DFT results

* calcium bromide chloride (CaBrCl) in P2/m, 1 + 1 superlattice: r2SCAN average distance from Cl to its 3 nearest neighbors 2.754 Å, average distance from Br to its 3 nearest neighbors 2.893 Å